| Crystal | Symmetry | Method | Remark | Result |
|---|---|---|---|---|
| C1 Fe1 Ge2 Mn1 Y2 | Cm, monoclinic | DFT (r2SCAN) | metallic, and in good metals electrons carry most of the heat | Pugh ratio (K/G) 1.56; speed of sound (longitudinal) 5.38 km s⁻¹; transverse sound velocity 3.16 km s⁻¹; mean acoustic wave velocity 3.51 km s⁻¹; ΘD 407 K; minimum lattice thermal conductivity κ_min 0.99 W/mK |
| Br7 Cu2 K3 | I4/mmm, tetragonal | r2SCAN+U+rVV10 | - | interband ε2 at 0.5 eV 6.7; interband ε2 at 0.75 eV 6.5; interband ε2 at 1 eV 8.6; interband ε2 at 1.25 eV 5.1; interband ε2 at 1.5 eV 2.3; interband ε2 at 2 eV 1.0 |
| Ru1 W3 | Pm3̄n, cubic | DFT (r2SCAN) | - | color coordinate L* 83; a* 0.00; CIE 1976 b* coordinate -1; CIE 1976 a,b chroma 1 |
| Ag1 Rb1 S1 | Cmcm, orthorhombic | r2SCAN+rVV10 | - | E_f -0.78 eV/atom |
| Li2 Sn5 | P4/mbm, tetragonal | DFT (r2SCAN) | - | real part of the relative permittivity at 633 nm -34; absorptive part ε2 of the complex permittivity for 633 nm light 17 |
| Al1 Ga2 Zn9 | P4/mmm, tetragonal | DFT (r2SCAN) | - | orbital-resolved DOS at EF for Zn 3d (eV⁻¹ per Zn atom) 0.011; orbital-resolved DOS at EF for Ga 4s (eV⁻¹ per Ga atom) 0.072; orbital-resolved DOS at EF for Ga 4p (eV⁻¹ per Ga atom) 0.40; orbital-resolved DOS at EF for Al 3p (eV⁻¹ per Al atom) 0.41 |
| Bi2 F2 O1 S1 | Pmc2₁, orthorhombic | r2SCAN shifted to the HSE06 gap with spin–orbit coupling | - | direct absorption onset at α = 1 μm⁻¹ 2.95 eV; calculated optical absorption onset relative to Eg 0.09 eV; direct absorption onset at α = 10 μm⁻¹ 3.49 eV; absorption coefficient at 589 nm from direct transitions 0.00 per μm; photovoltaic efficiency limit of a 0.5 μm film from direct optical transitions 5.0 % |
| Zr8C3N4 | C2/m | DFT (r2SCAN) | - | Zr–N nearest-neighbor distance 2.26 angstrom; Zr–C nearest-neighbor distance 2.31 angstrom |
| Cl6 K2 Ru1 | C2/m, monoclinic | r2SCAN+rVV10 | - | electron density-of-states effective mass 13 m_0; effective DOS Nc (T = 300 K) 1.1e+21 cm⁻³; energy difference from the first conduction band to the next with the same spin 0.00 eV; effective mass (holes) 5.5 m_0; m*_DOS,h 7.1 m_0; 300 K effective density of valence-band states NV 4.8e+20 cm⁻³ |
| Au1 Cu1 Ga1 Mg3 Y3 | P6̄, hexagonal | DFT (r2SCAN) | - | Ga quadrupolar coupling constant CQ (absolute value) 10.5 MHz; highest ν_NQR(Ga) 5.25 MHz |
| Bi2 Mg1 | I4/mmm, tetragonal | r2SCAN+rVV10 | - | Mg–Bi nearest-neighbor distance 3.12 angstrom |
| Bi2 Cs3 Pm1 Te6 | C2/m, monoclinic | r2SCAN+rVV10 | 4f levels left out | distance to the convex hull 5 meV/atom; density ρ 5.89 g/cm³; formation energy per atom including spin-orbit coupling -1.008 eV/atom |